Simulation summary

According to HSE06+D3, As4 O2 S1 Se3 (Cm) has a ρ_calc of 4.820 g/cc, a nearest-neighbor distance averaged over all atoms of 2.128 Å, a length of lattice vector a of 10.93 Å, a b-axis length of 3.900 Å, a c-axis lattice parameter of 9.938 Å and an interaxial angle β in the conventional cell of 102.4 °.
According to DFT-PBEsol, Pb substituting for Tl (site 1 of 2) in RbLaTl2I6 (R3) (1 in 6) has a net μ_spin per cell of 0.999 μ_B and a maximum spin magnetic moment on a single atom of 0.246 μ_B.
At the DFT-r2SCAN level, a V_Te^× center (site 1 of 5) in Mo3 Se3 Te5 Ti1 (P1) (24-atom supercell) shows a density of states within about 0.4 eV of the Fermi energy of 0.476 states/eV per atom.
According to DFT-HSE06, a Se_Br center in Br2 Cd1 Cl2 Rb2 (I4/mmm) (1 in every 10 substituted) (remark: doubtful) has a theoretical largest gap near EF of 1.621 eV.
At the DFT-PBEsol level, Bi substituting for Te (next to 1 Cd and 3 Hg) in Cd3HgS2Te2 (R3m) (1 in 8) (remark: doubtful: the moment doesn't fit the electron count, so bands are partly filled on this k-mesh) shows a net μ_spin per cell of 0.630 μ_B and a maximum spin magnetic moment on a single atom of 0.129 μ_B.
According to DFT (LDA), the (100) facet of intermetallic Ni3CuAl2 (Cmmm) (6.9 Å slab) (remark: doubtful: it includes the strain energy of another functional's geometry) has a surface energy per unit area of 2.45 J m-2.
At the DFT-HSE06 level, a V_Ga^× center (next to 2 Co and 3 Ga) in intermetallic LaCoGa6 (P4/mmm) (32-atom supercell, elemental reference states) (remark: doubtful: it includes the strain energy of another functional's geometry) shows a formation energy of 1.70 eV.
According to r2SCAN+SOC, trinickel silicide (Pm-3m) has a density of states within about 0.4 eV of the Fermi energy of 0.599 states/eV per atom.
According to DFT-r2SCAN, the (110) facet of Br2 I4 Rb2 Tc1 (C2/m) (12.3 Å slab) has a nearest-neighbor distance averaged over all atoms of 2.839 Å, a slab thickness between the outermost nuclei of 9.764 Å and a shortest nearest-neighbor distance of 2.485 Å.
According to DFT-PBEsol, nickel copper antimonide (NiCu2Sb4) (C2/m) (remark: doubtful: the cells may differ in a second way, such as a distortion that only some of them made, so their differences needn't come from the stated change) has a ρ_calc of 8.159 g/cc, a nearest-neighbor distance averaged over all atoms of 2.602 Å and a mean Sb–neighbor distance (6 nearest neighbors) of 2.767 Å.
At the MS1 level, ordered SrAu2In0.5Ga1.5 (P-4m2) shows a density of states within about 0.4 eV of the Fermi energy of 0.421 states/eV per atom.
At the DFT-r2SCAN level, a V_Rh^× center in intermetallic MgY2Rh (P4/mmm) (32-atom supercell) shows a density of states within about 0.4 eV of the Fermi energy of 0.702 states/eV per atom.
According to DFT-r2SCAN, a La_Ca^× center in calcium lanthanum selenide (CaLaSe2) (I4_1/amd) (32-atom supercell) has an average outward displacement of the defect's nearest neighbors of 0.067 Å and a maximum atomic displacement in the host lattice of 0.073 Å.
At the PET-OMat-S (machine-learned potential) level, intermetallic Pt2NiCu5 (R3m) shows an enthalpy of formation of -0.04 eV per atom.
At the DFT-r2SCAN level, an In_Ga^× center (site 4 of 4) in ordered In0.5Ga0.5P0.75As0.25 (P1) (32-atom supercell) shows an average outward displacement of the defect's nearest neighbors of 0.120 Å and a maximum atomic displacement in the host lattice of 0.123 Å.
At the DFT-PBEsol level, the (010) surface of Cu2CdGeSSe3 (Cm) (16.0 Å film) shows an electron affinity (EA) of 4.74 eV.
At the DFT-HSE06 level, a Sb_S center in Ag1 C1 N1 S1 (Pnnm) (1 in every 16 substituted) shows a length of lattice vector a of 7.327 Å, a b-axis length of 11.57 Å, a c-axis lattice parameter of 4.223 Å, an average distance from the dopant site to its nearest neighbor of 2.107 Å and a relative change in mean atomic volume of 1.562 %.
According to rev-vdW-DF2, titanium niobium tungsten carbide (TiNb2WC2) (Pm) has a density of states within about 0.4 eV of the Fermi energy of 0.537 states/eV per atom.
At the vdW-DF3-opt1 level, a Sc_Sn^× center (site 1 of 2) in intermetallic ScPt12Sn3 (P4/mmm) (32-atom supercell, elemental reference states) (remark: doubtful: it includes the strain energy of another functional's geometry) shows a formation energy of -2.91 eV.
According to rVV10, iron tantalum sulfide (FeTa2S6) (Cm) has a Voigt–Reuss–Hill shear modulus of 26.42 GPa, a Hill-averaged Young's modulus of 67.80 GPa and a Poisson's ratio (Voigt–Reuss–Hill average) of 0.283.
At the HSE06+D3 level, a sheet of ZrWMoS6 (Cm) (2 layers) shows a VBM depth below vacuum of 6.50 eV.
According to DFT-r2SCAN, the (11-20) facet of sodium silver gold telluride (Na2AgAuTe2) (P-6m2) (4.7 Å slab) has a nearest-neighbor distance averaged over all atoms of 2.715 Å, a slab thickness between the outermost nuclei of 3.220 Å and a shortest nearest-neighbor distance of 2.593 Å.
At the SevenNet-0 (machine-learned potential) level, a Hg_Al center in intermetallic Pt2PdAl (P4/mbm) (1 in every 8 substituted) (remark: doubtful: it relaxed to a cell whose proportions differ from the given one's by over 8%) shows a ΔE_sub of 2.70 eV.
At the DFT-HSE06 level, the (101) surface of CaLa4Zn5 (P4/mmm) (10.8 Å film) shows a theoretical energy gap of 0.00 eV.